Simulation summary

1. (100) 180° DW in polar Pca21-phase ZrO$_2$, tetragonal mode keeps its sign, polar-layer registry shifted by half a unit cell, lattice strain of 0% in a and -1.5% in b, normal to the polar direction: r2SCAN+rVV10 (remark: not checked against measurements) change in polarization across the wall, with oxygen staying in its cation tetrahedron 113.4 μC cm⁻², lattice expansion perpendicular to the wall plane 9 pm
2. (10-10)-oriented 180° wall in LiNbO$_3$ (R3c), the X wall: r2SCAN+rVV10 (remark: not checked against measurements) polarization difference across the domain wall 165.4 μC cm⁻², lattice expansion perpendicular to the wall plane 0 pm, largest Bloch-like polar displacement in the wall 0.000 Å
3. the 180° domain wall on (100) in polar orthorhombic (Pca21) Hf0.5Zr0.5O2, with the tetragonal pattern kept and the polar layers shifted by half a cell, cations ordered in planes that alternate along a: DFT-r2SCAN (remark: not checked against measurements) change in polarization across the wall, with oxygen staying in its cation tetrahedron 103.9 μC cm⁻²